Simulation summary

Compound  Symmetry  System  Functional  Remark  Result
Cu  Fm-3m  free-standing 0.72 nm thick (100) film, 4 atomic layers, with 7.8 N atoms/nm² adsorbed in an ordered layer on the top face, 300 K, current along [001]  RPBE on rescaled r²SCAN geometries  not checked against measurements  G_ball/W (ΔEF = -0.2 eV) 5.58 G₀/nm; G_ball/W (ΔEF = -0.1 eV) 5.25 G₀/nm; G_ball/W (ΔEF = +0.1 eV) 5.21 G₀/nm; G_ball/W (ΔEF = +0.2 eV) 5.22 G₀/nm
rhodium aluminide  Pm-3m  freestanding 0.21-nm-thick (110)-oriented thin film, 1 atom thick, at 300 K, current in the [001] direction  RPBE on rescaled r²SCAN geometries  not checked against measurements  ballistic-limit G/W 3.86 G₀/nm; ballistic electrical conductance divided by cross-section area 1.40 ×10¹⁵ S/m²; ballistic G/A as a fraction of the bulk value 2.92; fraction of bulk conductivity at the same constant scattering time 1.58; majority-spin fraction of the ballistic conductance 23 %
copper dialuminide  I4/mcm  freestanding 3-nm-thick (101)-oriented thin film, 48 atomic planes, Al termination top and bottom, bulk-truncated d12(Al–Cu) = 0.34 Å, 300 K, I ∥ [1-1-1]  r²SCAN  not checked against measurements  G_ball/W (ΔEF = -0.2 eV) 22.3 G₀/nm; G_ball/W (ΔEF = -0.1 eV) 22.3 G₀/nm; G_ball/W (ΔEF = +0.1 eV) 21.2 G₀/nm; G_ball/W (ΔEF = +0.2 eV) 21.9 G₀/nm
elemental rhodium  Fm-3m  freestanding 0.67-nm-thick (110)-oriented thin film, 5 atomic layers thick, top surface covered by an ordered chlorine overlayer at 9.8 atoms nm⁻², T = 300 K, current ∥ [1-10]  PBEsol on rescaled r²SCAN geometries  not checked against measurements; functionals differ widely on its moments; the adsorbed atoms are so close that they probably repel and overlap  ballistic-limit G/W 14.8 G₀/nm; ballistic electrical conductance divided by cross-section area 1.72 ×10¹⁵ S/m²; ballistic G/A as a fraction of the bulk value 0.738; fraction of bulk conductivity at the same constant scattering time 0.442; ballistic conductance ratio G/G_clean (same crystallographic direction) 0.923
dinickel silicide  Pnma  freestanding 0.7-nm-thick (001)-oriented thin film, 12 atomic planes, Ni termination top and bottom, bulk-truncated d12(Ni–Si) = 0.64 Å, 300 K, I ∥ [100]  r²SCAN  not checked against measurements  G_ball/W (ΔEF = -0.2 eV) 6.55 G₀/nm; G_ball/W (ΔEF = -0.1 eV) 6.48 G₀/nm; G_ball/W (ΔEF = +0.1 eV) 6.03 G₀/nm; G_ball/W (ΔEF = +0.2 eV) 6.44 G₀/nm
Ta  Im-3m  free-standing 0.7 nm thick (110) film, 3 atomic layers, with 6.5 Cl atoms/nm² adsorbed in an ordered layer on the top face, 300 K, current along [1-1-1]  r²SCAN  not checked against measurements  G_ball/W (ΔEF = -0.2 eV) 9.00 G₀/nm; G_ball/W (ΔEF = -0.1 eV) 9.32 G₀/nm; G_ball/W (ΔEF = +0.1 eV) 8.87 G₀/nm; G_ball/W (ΔEF = +0.2 eV) 9.06 G₀/nm
cobalt monosilicide  P213  freestanding 1.1-nm-thick (100)-oriented thin film, 20 atomic layers, both surfaces Co/Si-terminated and cut 1.32 Å above the next Co/Si plane, T = 300 K, transport along the lower-conductivity in-plane <100> direction  PBEsol on rescaled r²SCAN geometries  not checked against measurements; functionals differ widely on its moments  G_ball/W (ΔEF = -0.2 eV) 4.42 G₀/nm; G_ball/W (ΔEF = -0.1 eV) 5.06 G₀/nm; G_ball/W (ΔEF = +0.1 eV) 4.78 G₀/nm; G_ball/W (ΔEF = +0.2 eV) 6.03 G₀/nm
platinum monosilicide  Pnma  freestanding 0.54-nm-thick (010)-oriented thin film, 3-layer slab at 300 K, current in the [001] direction  PBEsol on rescaled r²SCAN geometries  not checked against measurements  ballistic-limit G/W 3.17 G₀/nm; ballistic electrical conductance divided by cross-section area 0.455 ×10¹⁵ S/m²; ballistic G/A as a fraction of the bulk value 1.14; fraction of bulk conductivity at the same constant scattering time 0.723